DFT results

HSE06 ΔSCF on r²SCAN+rVV10 geometries gives a surface Hf atom (bonded to 6 O, and to O of the adsorbate; 1.6 Å below the adsorbate-free surface's top heavy atom; one of 2 alike) beside intact adsorbed SO2 on hydroxylated (-111) surface of monoclinic HfO₂ with 2.3 terminal and 2.3 bridging OH groups per nm² (at a coverage of 0.76/nm²) (remark: its lab check passed, but had no case like this; its calibration, in a metal, may not carry over; less sure for a transition metal in a compound) a binding energy E_b of the hafnium 4f7/2 level with respect to the vacuum level of the surface without adsorbates (calibrated to one measured line) of 21.65 eV.